We ran r²SCAN+D3(BJ) on a two-dimensional structure of VPt₄S₃Se₇ in Cm, no. 8 (2 ML) and found that its average nearest-neighbor distance is 2.436 Å, its thickness between the outermost atoms is 8.848 Å and its mean interlayer d-spacing is 5.558 Å.
When a (11-20)-oriented surface of ScPt₂Zn in P6₃/mmc, no. 194 (10.6 Å thick film) is calculated with r²SCAN, the average nearest-neighbor distance is 2.615 Å, the distance between the top and bottom atomic planes of the slab is 8.566 Å and the shortest nearest-neighbor distance is 2.554 Å.
When the (10-10) surface of Sc2HfZn6 in P6/mmm (6.4 Å film) is calculated with r²SCAN, the average nearest-neighbor distance is 2.637 Å, the distance between the top and bottom atomic planes of the slab is 4.347 Å and the shortest nearest-neighbor distance is 2.496 Å.
We ran HSE on a (010)-oriented surface of Ba₂SrWO₆ in C2/m, no. 12 (9.0 Å thick film) and found that its average nearest-neighbor distance is 2.113 Å, its distance between the top and bottom atomic planes of the slab is 8.497 Å and its shortest nearest-neighbor distance is 1.801 Å.
When a (110)-oriented surface of Mg₄MnPd₅ in P4/mmm, no. 123 (8.5 Å thick film) is calculated with r²SCAN (remark: not the ground state), the average nearest-neighbor distance is 2.679 Å, the distance between the top and bottom atomic planes of the slab is 6.771 Å and the shortest nearest-neighbor distance is 2.609 Å.
When a (10-10)-oriented surface of YNi₂Ge in P6₃/mmc, no. 194 (10.5 Å thick film) is calculated with r²SCAN, the average nearest-neighbor distance is 2.460 Å, the distance between the top and bottom atomic planes of the slab is 8.914 Å and the shortest nearest-neighbor distance is 2.362 Å.
When a (101)-oriented surface of AuAgIn₄ in P4/mmm, no. 123 (7.6 Å thick film) is calculated with r²SCAN, the average nearest-neighbor distance is 2.834 Å, the distance between the top and bottom atomic planes of the slab is 5.725 Å and the shortest nearest-neighbor distance is 2.807 Å.
When a (11-20)-oriented surface of CsCaSbBr₆ in P312, no. 149 (14.7 Å thick film) is calculated with HSE, the average nearest-neighbor distance is 2.859 Å, the distance between the top and bottom atomic planes of the slab is 14.42 Å and the shortest nearest-neighbor distance is 2.491 Å.
We ran r²SCAN on a (001)-oriented surface of Ca₂RhN₂ in I4/mmm, no. 139 (6.1 Å thick film) and found that its average nearest-neighbor distance is 2.126 Å, its distance between the top and bottom atomic planes of the slab is 3.740 Å and its shortest nearest-neighbor distance is 1.855 Å.
We ran r²SCAN on a (110)-oriented surface of TaNbMoMn in F-43m, no. 216 (4.4 Å thick film) and found that its average nearest-neighbor distance is 2.485 Å, its distance between the top and bottom atomic planes of the slab is 2.249 Å and its shortest nearest-neighbor distance is 2.430 Å.
When a (100)-oriented surface of lithium hexafluorogermanate in P4₂/mnm, no. 136 (9.2 Å thick film) is calculated with HSE, the average nearest-neighbor distance is 1.782 Å, the distance between the top and bottom atomic planes of the slab is 9.141 Å and the shortest nearest-neighbor distance is 1.681 Å.
When a sheet of AsP in P21/m (4 layers) is calculated with r²SCAN+D3(BJ), the average nearest-neighbor distance is 2.320 Å, the thickness between the outermost atoms is 15.35 Å and the mean interlayer d-spacing is 4.635 Å.
When the (11-20) surface of LaAuZnAs2 in P3m1 (8.6 Å film) is calculated with r²SCAN, the average nearest-neighbor distance is 2.600 Å, the distance between the top and bottom atomic planes of the slab is 7.189 Å and the shortest nearest-neighbor distance is 2.482 Å.
When a (110)-oriented surface of Ca₅S₄Se in C2/m, no. 12 (7.6 Å thick film) is calculated with HSE, the average nearest-neighbor distance is 2.655 Å, the distance between the top and bottom atomic planes of the slab is 6.899 Å and the shortest nearest-neighbor distance is 2.545 Å.
When a film, in (110) orientation, of Nb₈Mo (approx. thickness 14 Å, Ta instead of the outermost Nb) is calculated with GGA-PBEsol, the average nearest-neighbor distance is 2.762 Å, the thickness between the outermost atoms is 11.38 Å and the minimum distance d_min from a substitution site to any atom in the rest of the slab is 2.699 Å.
When a film, in (100) orientation, of YMnPdSi₂ (approx. thickness 8 Å, Cu instead of the outermost Mn) is calculated with GGA-PBEsol, the average nearest-neighbor distance is 2.471 Å, the thickness between the outermost atoms is 6.307 Å and the minimum distance d_min from a substitution site to any atom in the rest of the slab is 2.287 Å.
When a (11-20)-oriented surface of GaAlAsSb in R3m, no. 160 (8.4 Å thick film) is calculated with r²SCAN, the average nearest-neighbor distance is 2.513 Å, the distance between the top and bottom atomic planes of the slab is 7.252 Å and the shortest nearest-neighbor distance is 2.417 Å.
When a (100)-oriented surface of HfAsP in P4/nmm, no. 129 (14.3 Å thick film) is calculated with r²SCAN, the average nearest-neighbor distance is 2.630 Å, the distance between the top and bottom atomic planes of the slab is 12.82 Å and the shortest nearest-neighbor distance is 2.437 Å.
We ran r²SCAN on a (100)-oriented surface of HfZrMo in I4mm, no. 107 (5.0 Å thick film) and found that its average nearest-neighbor distance is 2.692 Å, its distance between the top and bottom atomic planes of the slab is 3.223 Å and its shortest nearest-neighbor distance is 2.386 Å.
When a (100) film of Mg3Pt7 (about 14 Å thick ({110} on the underlying cubic axes), with In for the outermost Mg) is calculated with GGA-PBEsol, the average nearest-neighbor distance is 2.706 Å, the thickness between the outermost atoms is 12.72 Å and the minimum distance d_min from a substitution site to any atom in the rest of the slab is 2.779 Å.
We ran HSE on a (001)-oriented surface of K₂Na₂ThO₄ in C2/m, no. 12 (7.1 Å thick film) and found that its average nearest-neighbor distance is 2.362 Å, its distance between the top and bottom atomic planes of the slab is 5.388 Å and its shortest nearest-neighbor distance is 2.208 Å.
We ran r²SCAN on a (10-10)-oriented surface of Sc₃PtGa₅ in P-62m, no. 189 (11.4 Å thick film) and found that its average nearest-neighbor distance is 2.631 Å, its distance between the top and bottom atomic planes of the slab is 10.26 Å and its shortest nearest-neighbor distance is 2.543 Å.
We ran r²SCAN on the (110) surface of Y3Ag2In in P4/mmm (5.1 Å film) and found that its average nearest-neighbor distance is 2.968 Å, its distance between the top and bottom atomic planes of the slab is 3.026 Å and its shortest nearest-neighbor distance is 2.913 Å.
We ran r²SCAN on a (100)-oriented surface of PtIn₅ in I4/mcm, no. 140 (10.5 Å thick film) and found that its average nearest-neighbor distance is 2.826 Å, its distance between the top and bottom atomic planes of the slab is 9.329 Å and its shortest nearest-neighbor distance is 2.747 Å.
When a (110)-oriented surface of LaYRuPd in F-43m, no. 216 (4.9 Å thick film) is calculated with r²SCAN, the average nearest-neighbor distance is 2.658 Å, the distance between the top and bottom atomic planes of the slab is 2.926 Å and the shortest nearest-neighbor distance is 2.498 Å.
We ran GGA-PBEsol on a film, in (100) orientation, of ferric oxide (approx. thickness 10 Å, V instead of the outermost Fe) and found that its average nearest-neighbor distance is 1.849 Å, its thickness between the outermost atoms is 10.56 Å and its minimum distance d_min from a substitution site to any atom in the rest of the slab is 1.761 Å.
We ran r²SCAN on the (11-20) surface of SrAgIn2 in R-3m (7.0 Å film) and found that its average nearest-neighbor distance is 2.954 Å, its distance between the top and bottom atomic planes of the slab is 4.952 Å and its shortest nearest-neighbor distance is 2.782 Å.
When a (010)-oriented surface of Ag₂CuZn₃ in Cmmm, no. 65 (19.0 Å thick film) is calculated with r²SCAN, the average nearest-neighbor distance is 2.590 Å, the distance between the top and bottom atomic planes of the slab is 17.23 Å and the shortest nearest-neighbor distance is 2.509 Å.
When a film, in (110) orientation, of Y₈RuCu₂ (around 10 Å in thickness, indices relative to the ordered structure's axes, outermost Y exchanged for La) is calculated with GGA-PBEsol, the average nearest-neighbor distance is 2.720 Å, the thickness between the outermost atoms is 9.120 Å and the minimum distance d_min from a substitution site to any atom in the rest of the slab is 2.464 Å.
When the (0001) surface of CoNi3Cu2 in P-3m1 (18.2 Å film) is calculated with GGA-PBEsol, the average nearest-neighbor distance is 2.440 Å, the distance between the top and bottom atomic planes of the slab is 16.27 Å and the shortest nearest-neighbor distance is 2.407 Å.
When a film, in (10-10) orientation, of Y₃RhGa₃Sn₂ (around 12 Å in thickness, indices relative to the ordered structure's axes, outermost Sn exchanged for Pb) is calculated with GGA-PBEsol, the average nearest-neighbor distance is 2.753 Å, the thickness between the outermost atoms is 10.96 Å and the minimum distance d_min from a substitution site to any atom in the rest of the slab is 3.010 Å.
When a (010)-oriented surface of Ba₂Al in C2/m, no. 12 (9.1 Å thick film) is calculated with r²SCAN, the average nearest-neighbor distance is 3.205 Å, the distance between the top and bottom atomic planes of the slab is 6.058 Å and the shortest nearest-neighbor distance is 2.668 Å.